Calculated properties

At the HSE06+D3 level, a two-dimensional structure of ScSeCl (No. 59) (2L) shows an ionization energy of 6.6 eV.